Computed values

According to LDA, VMo2 (001) in C2/m, monoclinic (13.1-Å-thick slab) has a DOS within ~0.2 eV of EF of 0.714 states/eV per atom.